First-principles data

PtPdGe2 (space group Pmn21) (-0.75% biaxial strain in the (001) plane) was studied in HLE17, where its mean density of states in a window of roughly ±0.2 eV centred on E<sub>F</sub> equals 0.283 states/eV per atom.
hexagonal V<sub>4</sub>AuAlB<sub>2</sub> (space group P-6m2) (using the V<sub>4</sub>AuAlC<sub>2</sub> cell parameters) was studied in GGA-PBEsol, where its mean density of states in a window of roughly ±0.2 eV centred on E<sub>F</sub> equals 0.439 states/eV per atom, its Voigt–Reuss–Hill shear modulus equals 110.0 GPa, its E<sub>VRH</sub> equals 281.9 GPa, its elastic tensor component C<sub>11</sub> equals 344.7 GPa, its elastic tensor component C<sub>12</sub> equals 148.8 GPa and its elastic tensor component C<sub>13</sub> equals 144.2 GPa.
monoclinic molybdenum diarsenide (space group C2/m) was studied in HSE, where its mean density of states in a window of roughly ±0.2 eV centred on E<sub>F</sub> equals 0.192 states/eV per atom.
hexagonal YPd<sub>2</sub>Zn<sub>3</sub> (space group P6/mmm) was studied in r²SCAN, where its mean density of states in a window of roughly ±0.2 eV centred on E<sub>F</sub> equals 0.520 states/eV per atom.
Within GGA-PBEsol, tetragonal Fe<sub>6</sub>SnGe (space group P4/mmm) is found to have a mean density of states in a window of roughly ±0.2 eV centred on E<sub>F</sub> of 0.841 states/eV per atom, a spin polarization around the Fermi energy of -65.71 % and a maximum site-projected spin moment of 2.219 μ_B.
Within HSE, SnTe (space group Pm-3m) is found to have a mean density of states in a window of roughly ±0.2 eV centred on E<sub>F</sub> of 0.536 states/eV per atom and a mean Fermi velocity ⟨v<sub>F</sub>⟩ of 8.399 10⁵ m/s.
UIrGa5 (space group P4/mmm) (+0.5% uniaxial strain along [100]) was studied in PBEsol+SOC, where its mean density of states in a window of roughly ±0.2 eV centred on E<sub>F</sub> equals 0.666 states/eV per atom.
monoclinic Ge<sub>3</sub>Si<sub>4</sub>C<sub>3</sub> (space group Cm) (biaxial ε<sub>∥</sub> = +0.5%, (100) plane) was studied in AM05, where its mean density of states in a window of roughly ±0.2 eV centred on E<sub>F</sub> equals 0.097 states/eV per atom.
tetragonal BaLaMn<sub>2</sub>S<sub>5</sub> (space group P4/mmm) was studied in vdW-DF-cx, where its mean density of states in a window of roughly ±0.2 eV centred on E<sub>F</sub> equals 0.364 states/eV per atom, its spin polarization around the Fermi energy equals -6.07 % and its maximum site-projected spin moment equals 3.808 μ_B.
hexagonal Zr<sub>6</sub>NiSe<sub>2</sub> (space group P-62m) was studied in r²SCAN, where its mean density of states in a window of roughly ±0.2 eV centred on E<sub>F</sub> equals 0.556 states/eV per atom.
orthorhombic La<sub>4</sub>GeSi<sub>3</sub> (space group Pmm2) (biaxial ε<sub>∥</sub> = +1.5%, (001) plane) was studied in GGA-PBEsol, where its mean density of states in a window of roughly ±0.2 eV centred on E<sub>F</sub> equals 0.935 states/eV per atom, its E(ε) − E(0) equals 5.067 meV atom⁻¹ and its mean biaxial stress (tension positive) equals 2.057 GPa.
Within GGA-PBEsol, tetragonal HfVSi (space group P4/nmm) is found to have a mean density of states in a window of roughly ±0.2 eV centred on E<sub>F</sub> of 0.454 states/eV per atom, a Voigt–Reuss–Hill shear modulus of 64.90 GPa, an E<sub>VRH</sub> of 173.2 GPa, an elastic tensor component C<sub>11</sub> of 213.6 GPa, an elastic tensor component C<sub>12</sub> of 202.1 GPa and an elastic tensor component C<sub>13</sub> of 96.77 GPa.